First-principles data

At the SevenNet-l3i5 (machine-learned potential) level, LuLaTa2O8 (No. 3) shows a Voigt–Reuss–Hill shear modulus of 39.93 GPa, an E_VRH of 106.0 GPa, a polycrystalline Poisson's ratio ν (Hill average) of 0.327, an isotropic aggregate VP of 4.308 km/s, an isotropic aggregate VS of 2.184 km/s and an elastic Debye temperature θD of 307.7 K.